r2SCAN+rVV10 run on MgAgPS4 [Pna2_1] finished: net spin moment = 0.00 Bohr magnetons per atom
r²SCAN run on K2B3C13 [P6/mmm] finished: volume = 13.4 A^3/atom
r²SCAN run on BiCs3O3 [P2_13], (111) surface (remark: may be polar) finished: surface energy = 0.28 J m⁻²
r2SCAN+rVV10 run on SrCa2Pb4S7 [I4/mmm] finished: net spin moment = 0.00 Bohr magnetons per atom
r²SCAN run on ZnMn4C2 [Pnma], elements: metals finished: lowest formation energy of an AB + BA antisite defect pair = 2.09 eV
r²SCAN run on Ta2PbS4 [Pmc2_1] finished: volume = 21.1 A^3/atom
r2SCAN+rVV10 run on BeZnMgTe3 [Cc], (110) surface finished: surface energy = 0.42 J m⁻²
r²SCAN run on Ga4Zr [P4/mmm] finished: B0 = 94 GPa